1. bare Co(0001), MoO2Cl2 adsorbed on a full inhibitor layer of aniline (bound by aniline → C6H6N* + ½ H2; 2.0 per nm²), 1.47 nm² cell: transition-state theory on rev-vdW-DF2//r2SCAN+rVV10 (remark: not checked against measurements; the inhibitors move aside, over an unknown barrier; with estimated vibrations) Arrhenius activation energy Ea,des for desorption of the intact molecule, T = 400 °C 1.23 eV, lg(k_des/s⁻¹), molecular desorption, T = 250 °C 5.4, lg(k_des/s⁻¹), molecular desorption, T = 400 °C 8.0, lg(k_des/s⁻¹), molecular desorption, T = 550 °C 9.7
2. H2O/Ge(100)-p(2×2), clean surface with buckled dimers, coverage 0.78 per nm², intact: r2SCAN+rVV10 net QTAIM charge of the adsorbate 0.05 e, vacuum level shift upon adsorption -0.46 eV
3. nitrogen–hafnium neutral-atom pair in isolation, lowest electronic state found, the interaction energy over the bare nuclei's repulsion: scalar-relativistic r2SCAN (remark: not checked against measurements; lacks spin-orbit coupling, which matters here) φ(r = 0.8 Å) 0.0144, φ(r = 0.9 Å) 0.00913, φ(r = 1 Å) 0.00558, φ(r = 1.1 Å) 0.00321, φ(r = 1.2 Å) 0.00158, φ(r = 1.3 Å) 0.000449
4. amorphous Ga-Zn oxide (Ga:Zn = 1:2), Zn atom (bonded to 4 O; 2.70 Å from the defect) at interstitial H (charge -1; as a hydroxyl; nearest metals Zn at 2.5 Å, Zn at 2.7 Å, Zn at 2.8 Å, Ga at 2.9 Å and Ga at 3.0 Å): r2SCAN (remark: not checked against measurements; a learned potential made the glass; it may ionize in a larger cell; metals trap two of the electrons, and in HSE06 such forms are almost never as stable as charge +1; without the cell's charged background, about 0.2 eV higher per unit of positive charge; with the core hole its sign may differ) Zn 1s XPS binding energy shift (initial-state approximation) referenced to the mean of all Zn sites in the defect-free film -0.24 eV, initial-state Zn 1s core-level binding energy shift relative to the same atom in the defect-free structure 0.03 eV
5. intermediate in the aqueous cleavage of the Si-C bond of Si(OH)3-CH2CH2SiH3 (a cluster model of SiC or SiCO) by HF, 3 further explicit waters, etchant at 1 mol/L, associative path; at this point: adduct: B3LYP-D4/C-PCM length of the Si–C bond to the leaving group 1.888 angstrom, new-bond length d(Si–F) 1.782 angstrom, angle θ between the newly formed bond and the bond to the leaving group (LG) 90 deg
6. tetragonal lead(II) titanate, molybdenum replacing titanium (MoTi), in the growth that favours it most, with chemical potentials relative to the elements of -1.07 eV for Mo and -4.66 eV for Ti: r2SCAN with HSE06 band edges (remark: not checked against measurements) formation energy E_f of the defect with charge +2 for a Fermi level at the top of the valence band -3.00 eV, formation energy E_f of the defect with charge +1 for a Fermi level at the top of the valence band -1.29 eV, formation energy E_f of the defect with charge 0 for a Fermi level at the top of the valence band 1.10 eV, defect formation energy with EF halfway between the VBM and CBM 0.06 eV
7. Mg and Ti co-doped wurtzite AlN (8.33% and 8.33% of cation sites, respectively), (0001) film at 0% biaxial strain, one quasi-random Al40Mg4Ti4N48 cell, single domain: r2SCAN+rVV10 (remark: this method missed its lab check) clamped-film piezoelectric coefficient d33,f along the film normal 5.88 pm/V
8. a regular O atom near the interface of amorphous Al2O3 on ZnO(11-20), 1.3 Å into the amorphous Al2O3 from interface 2, total charge +1, reaction: O-H → H on another O, sought towards the channel's middle: HISS + transition-state theory with a kT/h prefactor (remark: one path at one site in one model; not checked against measurements) log10 of the ZPE-corrected reverse rate constant in s⁻¹ at 125 °C 7.6, log10 of the ZPE-corrected reverse rate constant in s⁻¹ at 400 °C 10.0
9. rutile TiO2 with 2 Al for Ti and 1 O vacancy in 8 formula units, lowest arrangement found, (110) film clamped to the lattice of RuO2, space group Cm, the ideal rutile cell's axes a ≤ b: PBEsol (remark: the same calculation in PBEsol on the r2SCAN+rVV10 structure missed its lab check) high-frequency dielectric constant along a 5.62, bb component of the electronic dielectric tensor 5.62, ε^∞_cc 6.30
10. palladium–silver neutral-atom pair in isolation, lowest electronic state found, head-on collision, by centre-of-mass energy: scalar-relativistic r2SCAN (remark: not checked against measurements) internuclear separation at closest approach for E = 1000 eV 0.701 angstrom, internuclear separation at closest approach for E = 3000 eV 0.505 angstrom
11. amorphous Al2O3 surface with an OH density of 7.2 nm⁻², trimethylaluminium adsorbed, 1.11 nm² cell: transition-state theory on ωB97M-V//r2SCAN+rVV10 (remark: not checked against measurements; includes a surface proton's move; one patch of a glass that a learned potential made; the slab has a lower form) Arrhenius activation energy Ea,des for desorption of the intact molecule, T = 250 °C 1.75 eV, lg(k_des/s⁻¹), molecular desorption, T = 150 °C -2.2, lg(k_des/s⁻¹), molecular desorption, T = 250 °C 1.8, lg(k_des/s⁻¹), molecular desorption, T = 350 °C 4.5, lg(k_des/s⁻¹), molecular desorption, T = 450 °C 6.4
12. HfO2 (polar orthorhombic Pca2₁) doped with Sr on 6.25% of the cation sublattice and charge-balanced by vacancies on 3.12% of O sites, (001) film at 0% biaxial strain, one quasi-random Hf30Sr2O62 cell: r2SCAN (remark: not checked against measurements) unit-cell parameter a 5.274 angstrom, cell length b 5.036 angstrom, lattice parameter c 5.110 angstrom
13. amorphous HfO2 surface with an OH density of 6.7 nm⁻², reaction O-H* + Hf(MeCp)2Me2 → O-Hf(MeCp)Me2* + MeCpH (Hf(MeCp)2Me2 = dimethylbis(methylcyclopentadienyl)hafnium) at a full inhibitor layer of butanethiol (bound by BuSH + OH* → C4H9S* + H2O; 3.3 per nm²), less one molecule per cell,, 1.19 nm² cell: HSE06-D3(BJ)//r2SCAN+rVV10 (remark: not checked against measurements; one patch of a glass that a learned potential made) ΔEr for forming the adsorbed products from the non-interacting reactants -1.08 eV
14. O vacancy that has trapped two H in amorphous In–Ga oxide of composition In:Ga = 1:1, mean over sites: DD-PBE0 (remark: a learned potential made the glass; not checked against measurements; a larger cell would probably lower r2SCAN's barrier at some sites) lowest one-step barrier height ΔE‡ for converting a pair of M–H species to H2 (q = 0) 1.54 eV
15. OH-terminated α-cristobalite SiO2(101), 4.9 single SiOH/nm², reaction In-O-H* + HfCl4 → In-O-HfCl3* + HCl (next cycle's ligand exchange; following O-H* + InMe3 → O-InMe2* + CH4 and then O-InMe2* + H2O → O-InMe(OH)* + CH4 and then O-InMe(OH)* + H2O → O-In(OH)2* + CH4; the grafted In is bonded to one O and one OH of the surface), 1.63 nm² cell: transition-state theory on HSE06-D3(BJ)//r2SCAN+rVV10 (remark: r2SCAN+rVV10 missed its lab check on barriers; the products lie above the transition state) log10(k/s⁻¹) from the adsorbed state at 100 °C -2.4, log10(k/s⁻¹) from the adsorbed state at 200 °C 1.0, log10(k/s⁻¹) from the adsorbed state at 300 °C 3.2, log10(k/s⁻¹) from the adsorbed state at 400 °C 4.8
16. wurtzite GaN with Sc on 50% of the cation sites, (0001) film at -2% biaxial strain, one quasi-random Ga24Sc24N48 cell, uniform polarization reversal through the layered hexagonal structure: r2SCAN+rVV10 (remark: this method missed its lab check; real films switch at far lower fields) intrinsic coercive field from the maximum slope of the switching path, forward 22.6 MV/cm, Ec (intrinsic, max. path slope, backward) 22.3 MV/cm
17. GaN (gallium mononitride), germanium replacing nitrogen (GeN), net spin 0 μB at charge +5 and 1 μB at charge +4, in a metastable form at charge +4: r2SCAN (remark: it has rearranged away from the named sites; the same atoms are lower as another defect; one charge is never the lowest (negative U); an unsure charge correction; such barriers missed their lab check, and real ones can be far lower) classical hole-capture energy barrier from the crossing of the configuration-coordinate curves, initial charge +4 0.31 eV
18. HfO2 (polar orthorhombic Pca2₁) doped with Ca on 3.12% of the cation sublattice and charge-balanced by vacancies on 1.56% of O sites, (001) film at -2% biaxial strain, one quasi-random Hf31CaO63 cell, uniform polarization reversal with oxygen crossing the cation planes, through Pbcm: r2SCAN+rVV10 (remark: this method missed its lab check; real films switch at far lower fields) intrinsic coercive field from the maximum slope of the switching path, forward 21.8 MV/cm, Ec (intrinsic, max. path slope, backward) 21.1 MV/cm
19. unsupported 6-cation-layer (001) slab cleaved from ferroelectric o-HfO2 (Pca21), polar axis c, 1×2 cell, with 2 × (OH⁻ added on the positive face and H⁺ added on the negative face), doped with 2 Lu for Hf and 1 O vacancy per 52 Å² cell, dopants in the middle layers: r2SCAN on r2SCAN+rVV10 geometries (remark: not checked against measurements; sensitive to the arrangement of H; its sign can depend on which middle layer the dopants took) doping-induced change in the vacuum level difference (positive polar surface minus negative polar surface) -1.49 eV
20. pristine (110) facet of rutile-type TiO2, Mo atom (in ClMoO2; bonded to 2 O and Cl, and to 3 O of the surface) of the adsorbed product of the step MoO2Cl2 → MoO2Cl* + Cl*, coverage 0.87 per nm²: PBEsol ΔSCF on r2SCAN+rVV10 geometries (remark: its lab check passed, but had no case like this; its calibration, in a metal, may not carry over; the product may have lower forms; less sure, as electrons probably drifted into a level that the hole pulls down; functionals disagree widely; less sure for a transition metal in a compound) BE(Mo 3d5/2) relative to E_vac of the surface prior to adsorption (single-line experimental calibration) 237.70 eV
21. the aqueous cleavage of the Si-O bond of SiF3-OSiF3 (a cluster model of SiO2) by F⁻, 3 further explicit waters, etchant at 1 mol/L, associative path: ωB97M-V/C-PCM//B3LYP-D4 (remark: this method missed its lab check) overall free-energy barrier ΔG‡ (25 °C, largest climb from the reactants or any earlier minimum) 41.3 kJ/mol, log10 of the reaction rate per bond in 1/s from the Eyring equation at 25 °C with 1 M etchant 5.6
22. the gas-phase dissociation AsCl3⁻ → AsCl2⁻ + Cl: ωB97M-V//ωB97X-D3(BJ) (remark: not checked against measurements; a ground state's spin is unsure) energy of dissociation at 0 K 3.16 eV
23. gas-phase dissociation GeHMe2Cl⁻ → GeHMe2 + Cl⁻: ωB97M-V//ωB97X-D3(BJ) (remark: not checked against measurements; the ion is at best metastable; a dipole-bound anion wouldn't show in this basis) energy of dissociation at 0 K 0.63 eV
24. the reaction Si2H6* → SiH3SiH2* + H* on Ni/Si-terminated NiSi(111): r2SCAN+rVV10//rev-vdW-DF2 (remark: the same calculation in rev-vdW-DF2 missed its lab check; no saddle was found on the path; the top lies below the separated reactants or products) activation energy along the proposed path, from the adsorbed reactant -0.08 eV, energy of the highest point on the proposed path relative to the gas-phase reactant -0.67 eV
25. Si–O bond cleavage in Si(OH)F2-OSi(OH)3 (a cluster model of SiO2) by F⁻ in aqueous solution, 3 further explicit waters, etchant at 1 mol/L, associative path: ωB97M-V/C-PCM//B3LYP-D4 (remark: this method missed its lab check) overall free-energy barrier ΔG‡ (25 °C, largest climb from the reactants or any earlier minimum) 77.4 kJ/mol, log10 of the reaction rate per bond in 1/s from the Eyring equation at 25 °C with 1 M etchant -0.8
26. Au adatom on suspended graphene with a 5-7 tilt grain boundary (misorientation angle 21.8°): rev-vdW-DF2 on r2SCAN+rVV10 geometries (remark: the same calculation in r2SCAN+rVV10 missed its lab check) binding energy at the most stable site, relative to the free atom (positive = bound) 0.72 eV, saddle-point energy for permeation relative to the free atom 6.06 eV, most favorable site energy, adatom on the perfect sheet as reference -0.34 eV, energy difference between the penetration transition state and an adatom on the pristine sheet, positive if the transition state is higher 6.43 eV
27. otherwise clean Si0.5Ge0.5(001)-2×1, strained to the lattice of Si (−2.0%), reaction BH2* → BH* + H* (decomposition of an adsorbed fragment; the group's H moves to a surface Si atom that is three or more bonds from its site, and its B atom bonds to a surface Si atom that is two bonds from its site) at the two atoms of one dimer (Si-BH2 and Si-H), 2.36 nm² cell: r2SCAN+rVV10 (remark: not checked against measurements; a state with two lone dangling bonds may have a lower, spin-polarized form; one random arrangement of the alloy; the surface rearranged as it relaxed) net energy change on reaction, ΔE -0.33 eV
28. 2H-MoSe2:Cl (P63/mmc, [Cl] = 6.7×10²⁰ cm⁻³, 2.08% of Se sites), bulk layered crystal, periodic array of neutral dopants, at the undoped r2SCAN+rVV10 lattice, no spin-orbit coupling: r2SCAN on r2SCAN+rVV10 geometries (remark: not checked against measurements; one dopant per cell can't show mixed charge states) no. of mobile electrons per dopant atom 1
29. one Ag atom on an unsupported 1H-MoS2 monolayer in which a single Mo is replaced with Re: rev-vdW-DF2 on r2SCAN+rVV10 geometries (remark: not checked against measurements) permeation barrier across the sheet, referenced to the landing site 5.43 eV
30. gas-phase HfCl(NH3) fragmentation yielding HfCl and NH3: ωB97M-V//ωB97X-D3(BJ) (remark: not checked against measurements) D_0 1.06 eV
31. gas-phase reaction As(NMe2)3 + NH3 → As(NH2)(NMe2)2 + HNMe2: PBE0-D3(BJ) (remark: not checked against measurements) ΔrH(298 K) 8.2 kJ/mol, entropy of reaction at 298 K and 1 bar 26 J/(mol K)
32. fluorite-type CoSi2 in Fm-3m, B on Si's site next to a vacancy of Si, in the lowest form on its migration path: RPBE (remark: a rival form or path lies close; not checked against measurements) Ω_rel -13.0 Å^3